Computed values

According to DFT (r2SCAN), Ge2Sc [Fmmm] has a near-Fermi-level density of states (DOS, window half-width ≈ 0.4 eV) of 0.570 states/eV per atom, a directionally averaged bare plasma frequency of 6.215 eV and an orientation-averaged ρλ product of 10.41 10⁻¹⁶ Ω m².